First-principles data

Task: estimate the DFT-PBEsol result for Ti substituting for Zr in Hf6Zr2Mn (P-62m) (1 in 6).
Answer: substitution energy -0.1 eV

Q: What does DFT-HSE06 give for ZrTiWSi2 (Cmmm)?
A: The calculated band gap is 0.0 eV.

Q: What does DFT-HSE06 give for CsSmS2 (P63/mmc)?
A: The largest spin moment on one atom is 5.255 μB.

Task: estimate the DD-r2SCANH result for Ba2HfTe4 (P21/m).
Answer: calculated widest gap near the Fermi level 2.745 eV and calculated gap between filled and empty levels 2.745 eV

Q: What does vdW-DF-cx give for Al3Ga2N3As2 (C2) (remark: doubtful: it includes the strain energy of another functional's geometry)?
A: The energy of mixing from Ga5N3As2 and Al5N3As2 in the C2 structure is 36.18 meV/atom.

Q: What does DFT-HSE06 give for the (110) facet of Mg4Rh5Zn (P4/mmm) (8.7 Å film)?
A: The work function is 4.3 eV.

Task: estimate the PET-OMat-S+D3(BJ) (machine-learned potential) result for In2SeS (P6_3mc).
Answer: formation energy -0.5 eV/atom

Task: estimate the HISS result for Y5ScAsS5 (P1).
Answer: calculated band gap 0.0 eV

Task: estimate the DFT-r2SCAN result for AgCd2AlS4 (I-42m).
Answer: calculated smallest direct gap 1.855 eV

Q: What does DFT-r2SCAN give for a neutral rhodium vacancy defect (site 1 of 2) in Rh2Pt (Pnma) (24-atom cell)?
A: The density of states within about 0.4 eV of the Fermi level is 1.470 states/eV per atom.

Task: estimate the DFT-PBEsol result for the (110) facet of BiNbO4 (Cmc2_1) (7.6 Å film).
Answer: ionization potential 6.7 eV

Task: estimate the DFT-r2SCAN result for Al substituting for Pt (site 1 of 5) in Pt12InSn3 (P4/mmm) (1 in 24).
Answer: substitution energy -0.8 eV

Task: estimate the r2SCAN+rVV10 result for VZn8 (I4/mmm).
Answer: volume 14 Å³/atom

Q: What does DFT-PBEsol give for palladium on the germanium site in Ni2Ge (P6_3/mmc) (1 in 12)?
A: The lattice constant a is 3.987 Å, the lattice constant c is 5.005 Å, the mean distance from the doped site to its 11 nearest neighbours is 2.568 Å and the change in volume per atom is 0.566 %.

Q: What does DFT-HSE06 give for RhMnNi2Se8 (C2/m) (remark: not the ground state)?
A: The density of states within about 0.4 eV of the Fermi level is 0.252 states/eV per atom, the spin polarisation near the Fermi level is 37.84 % and the largest spin moment on one atom is 3.680 μB.

Q: What does AM05 give for the (11-20) facet of BaCuSi (P-6m2) (8.2 Å film)?
A: The density of states within about 0.2 eV of the Fermi level is 0.751 states/eV per atom.

Q: What does DFT-HSE06 give for phosphorus on the bismuth site in Ba5Sn2Bi (Fmmm) (1 in 4)?
A: The density of states within about 0.4 eV of the Fermi level is 0.384 states/eV per atom.

Q: What does DFT-HSE06 give for Sc3Zr (C2/m)?
A: The density of states within about 0.4 eV of the Fermi level is 1.203 states/eV per atom.

Q: What does DFT (LDA) give for the (11-20) facet of KNaCd2Sb2 (P-3m1) (9.6 Å film)?
A: The ionization potential is 4.0 eV.

Task: estimate the DFT-r2SCAN result for a neutral H interstitial in Nb2IrSi2 (C2/m) (30-atom cell).
Answer: largest shift of a host atom 0.085 Å

Q: What does DFT-PBEsol give for lutetium on the strontium site (site 2 of 2) in Sr2GeS4 (P2_1/m) (1 in 8)?
A: The net spin moment of the cell is 1 μB and the largest spin moment on one atom is 0.163 μB.

Task: estimate the DFT-r2SCAN result for NbW6Mo (P4/mmm).
Answer: lattice constant a 4.498 Å and lattice constant c 6.362 Å

Task: estimate the DFT-HSE06 result for the (010) facet of SrPd2Al (Pmmn) (10.3 Å film).
Answer: calculated band gap 0.0 eV

Task: estimate the DFT-r2SCAN result for copper on the magnesium site in Mg4Rh7As6 (Im-3m) (1 in 8).
Answer: lattice constant a 8.063 Å, mean distance from the doped site to its 12 nearest neighbours 2.843 Å and change in volume per atom -0.819 %

Task: estimate the SevenNet-l3i5 (machine-learned potential) result for the (101) facet of Sc5ZrAu4 (P4/mmm) (9.8 Å film).
Answer: surface energy 1.0 J/m2

Q: What does DFT (LDA) give for Mg8Rh2Au (C2/m)?
A: The calculated band gap is 0.0 eV.

Task: estimate the SevenNet-l3i5 (machine-learned potential) result for the (001) facet of Ag3Sn4 (C2/m) (16.6 Å film).
Answer: surface energy 0.5 J/m2

Task: estimate the DFT-r2SCAN result for the (100) surface of RbZnInAs2 (C2/m) (20.2 Å film).
Answer: calculated smallest direct gap 0.679 eV

Task: estimate the DFT-r2SCAN result for Au substituting for Pd in YScPd (Pnma) (1 in 8).
Answer: density of states within about 0.4 eV of the Fermi level 1.003 states/eV per atom

Task: estimate the DFT-HSE06 result for the (100) surface of Pt2Ni2Cu5Al (C2) (6.3 Å film).
Answer: work function 4.9 eV

Task: estimate the HSE03 result for the (11-20) facet of Ca2TeCl2 (P-3m1) (9.0 Å film).
Answer: calculated smallest direct gap 3.197 eV

Task: estimate the DFT-PBEsol result for W2MoVTe8 (P3m1) (remark: doubtful: the moment doesn't fit the electron count, so bands are partly filled on this k-mesh).
Answer: largest spin moment on one atom 1.218 μB